Compound; Symmetry; Functional; Formation energy [eV/atom]; experiment
orthorhombic BaLa2In2Se7; Pbam; r2SCAN+rVV10; -1.7; -
KCN; Pmmn; B3LYP; -0.4; KCN (Fm-3m): formation enthalpy -112.5 kJ/mol (298 K)
tetragonal Cs2Hg6S7; P4_2nm; r2SCANh; -0.6; -
beta-K3AlF6; I4/m; revPBE; -3.1; K3AlF6 (I41/a): formation enthalpy -3326.3 kJ/mol (298 K)
orthorhombic InI (indium(I) iodide); Cmcm; PET-OMATPES (a learned potential that was trained on r2SCAN), at its own relaxed structure and not DFT's; -0.6; formation enthalpy -115.9 kJ/mol (orthorhombic, 298 K)
antifluorite sodium telluride; -; HSE06; -1.1; formation enthalpy -82 kcal/mol (CaF2 type, 298 K)
β-pyrochlore KOs2O6; -; rVV10; -1.4; -
tetragonal lithium lutetium fluoride; -; optB88-vdW; -3.9; -
A15 Ti3Ir; -; HSEsol; -0.6; -
mullite-type Bi2Fe4O9; -; r2SCAN0; -1.8; -
La2S3; Pnma; LAK; -2.5; formation enthalpy -1287 kJ/mol (orthorhombic)
trigonal Cs3Bi2I6Cl3; P-3m1; r2SCAN+rVV10; -1.3; -